First-principles data

| Crystal | Symmetry | System | Functional | Result | experiment |
|---|---|---|---|---|---|
| Cd5ZnS3Se3 | Cm | - | GGA-PBEsol | calculated largest spacing between adjacent energy levels near the Fermi level 0.766 eV; calculated ε(lowest unoccupied) − ε(highest occupied) 0.766 eV | - |
| Ti5AlSb2 | I4/mcm | - | r²SCAN | length of lattice vector a 10.46 angstrom; unit-cell parameter c 5.210 angstrom; crystal density 5.944 g/cc; mean nearest-neighbour (NN) spacing 2.709 angstrom; closest atom–atom distance 2.605 angstrom | a = 10.689, c = 5.367 Å (tetragonal) |
| TiCrCo2 | P4/mmm | - | PBEsol+DMFT | maximum PM-phase persistent d-shell moment 3.038 μB; maximum short-time (τ = 0) d-shell moment 3.405 μB | - |
| (110)-oriented tetragonal LaYGa2 surface | P4/mmm | film 20.5 angstroms in thickness | optB88-vdW | electron work function 3.44 eV | - |
| (11-20)-oriented rhombohedral Co3Cu4 surface | R3m | film 6.2 angstroms in thickness | MEAM (force field) | E_surf 1.68 J m⁻² | - |
| monoclinic Y6C2PS3 | C2/m | B_{C}, on 1 of 6 sublattice sites | GGA-PBEsol | N(E) within ~0.4 eV of E_F 0.188 states/eV per atom | - |
| tetragonal U2Ir2Sn | P4/mbm | In_{Sn}, 16.7% In doping | GGA-PBEsol | N(E) within ~0.4 eV of E_F 2.122 states/eV per atom; spin polarization around the Fermi energy 42.80 %; M_tot per cell 10.12 μB; largest atomic spin magnetic moment 0.838 μB | - |
| cubic In4SbP3 | P-43m | - | GGA-PBEsol | volume per atom 27.6 Å^3/atom | - |